First-principles data

Within DD-r2SCANH, monoclinic VF5 [Cc, #9] is found to have a calculated band gap of 8.41 eV.
AuCu6Zn [P4/mmm] was studied in DFT-PBEsol, where its bulk resistivity at room temperature equals 3.5 μΩ·cm.
Within DFT-r2SCAN, trigonal Mg3Cu2 [P-3m1, #164] (using the Mg3Zn2 cell parameters) is found to have a N(E) within ~0.2 eV of EF of 0.465 states/eV per atom, a Drude plasma energy ħω_p averaged over directions of 7.098 eV, an ωp (basal plane) of 6.984 eV, a c-axis Drude plasma frequency of 7.320 eV, a directionally averaged resistivity–mean free path product of 9.239 10⁻¹⁶ Ω m² and a ρ0λ within the basal plane of 9.806 10⁻¹⁶ Ω m².
tetragonal FeGa2Te4 [P-42m, #111] (under uniaxial strain of -2.4% in the [001] direction) was studied in TM (remark: not the ground state), where its N(E) within ~0.2 eV of EF equals 0.123 states/eV per atom, its spin polarization around the Fermi energy equals 8.70 % and its maximum atom-resolved spin moment equals 3.195 μ_B.
orthorhombic MgRuO4 [Pnc2, #30] (biaxially strained by +0.8% in the (001) plane) was studied in SCAN, where its N(E) within ~0.4 eV of EF equals 0.621 states/eV per atom.
LaGaAl3 [Fmm2] was studied in PBEsol+U, where its average volume per atom equals 20.3 Å^3/atom.
tetragonal MgY2SiN4 [I-42m, #121] was studied in DFT-PBEsol, where its ΔEf equals -1.23 eV per atom.
Within DFT (LDA), rhombohedral CsAuF6 [R-3, #148] (biaxially strained by -1% in the (10-10) plane) is found to have a calculated Eg (direct) of 2.303 eV.
Within DFT-r2SCAN, rhombohedral InGa3Al3N7 [R3m, #160] (remark: doubtful) is found to have a mean phonon thermal conductivity κph at a temperature of 300 K of 70.85 W m-1 K-1, a 300 K lattice thermal conductivity (LTC) transverse to the c axis of 91.53 W m-1 K-1 and a mean phonon thermal conductivity κph at 300 K, excluding phonon-isotope scattering of 75.39 W m-1 K-1.
BeZn2S3 [Imm2] was studied in DFT-PBEsol, where its lowest zone-centre optic mode frequency (negative when imaginary) equals 93.43 cm⁻¹, its direction-averaged optical dielectric constant equals 5.849 and its directionally averaged long-wavelength refractive index equals 2.418.
rhombohedral PbSc2RuO6 [R3, #146] was studied in HISS, where its maximum atom-resolved spin moment equals 1.389 μ_B.
Within DFT-HSE06, orthorhombic BaTiO3 (under +0.75% shear between [001] and [010]) is found to have a calculated band gap of 3.72 eV. Measurements on unstrained BaTiO3 (phase not stated) find a band gap of 3.41 eV (polycrystal, thermal gap extrapolated to 0 K from high-temperature redox enthalpies, high-temperature equilibrium conductivity).